Computed values

When Hg₂Zn₃Se₂STe₂ (P1, triclinic) (P1 order with 54% unlike pairs) is calculated with PBEsol, the energy relative to the Cm order with 46% unlike pairs is 1.518 meV/atom.